First-principles data

r2SCAN with HSE06 band edges run on lapieite (CuNiSbS3), Sb vacancy (VSb), in the growth regime where the defect forms most readily finished: formation energy with Fermi level in mid gap = 1.89 eV